Simulation summary

## rhombohedral TaNb2C2 (space group R-3m, no. 166), scandium-on-niobium substitution (Sc_Nb), 1 out of 14
GGA-PBEsol results
substitution energy: -0.21 eV

## orthorhombic Mn5Co6Si (space group Immm, no. 71), neutral oxygen interstitial (O_i), 24-atom supercell
HSE06 results
density of states within about 0.4 eV of the Fermi level: 0.296 states/eV per atom
spin polarisation near the Fermi level: -7.94 %
net spin moment of the cell: 50.01 μB
largest spin moment on one atom: 3.657 μB